Computed values

perovskite KMgF3 (Pm-3m) by DFT-PBEsol => length of lattice vector a 3.985 angstrom [experiment: a = 4.01 Å (perovskite, cubic perovskite cell)]
Fe2Ga3Al3 (P2/m, no. 10) by DFT-PBE => length of lattice vector a 6.275 angstrom, b-axis lattice constant 6.482 angstrom, lattice constant c 6.285 angstrom
ScZrGa2Ge2 (C2, no. 5), Mn substitutional on Sc (MnSc), 1 out of 6 by DFT-r2SCAN => length of lattice vector a 3.871 angstrom, b-axis lattice constant 13.89 angstrom, lattice constant c 3.958 angstrom, mean dopant–neighbour distance over the 12 closest atoms 2.912 angstrom, relative change in volume per atom -0.763 %
Al3GaSb3Bi (Pmm2, no. 25), Sn substitutional on Al (SnAl) (next to 1 Bi and 3 Sb), 1 out of 12 by DFT-r2SCAN => length of lattice vector a 4.422 angstrom, b-axis lattice constant 8.864 angstrom, lattice constant c 6.262 angstrom, mean dopant–neighbour distance over the 4 closest atoms 2.866 angstrom, relative change in volume per atom 2.364 %
Hf4CN3 (R-3m) by DFT-PBEsol => length of lattice vector a 3.204 angstrom, lattice constant c 31.33 angstrom
TiSiC2 (Cm, no. 8) by DFT-r2SCAN => length of lattice vector a 26.36 angstrom, b-axis lattice constant 3.200 angstrom, lattice constant c 5.565 angstrom, lattice angle β of the conventional cell 94.12 deg
WMo3S7Se (P3m1, no. 156) by PBE+D3(BJ) => length of lattice vector a 3.166 angstrom, lattice constant c 24.37 angstrom
Ag2Cu3Se4 (P-43m, no. 215), Li substitutional on Ag (LiAg) (site 1 of 2), 1 out of 8 by DFT-PBEsol => length of lattice vector a 5.707 angstrom, mean dopant–neighbour distance over the 4 closest atoms 2.339 angstrom, relative change in volume per atom -1.691 %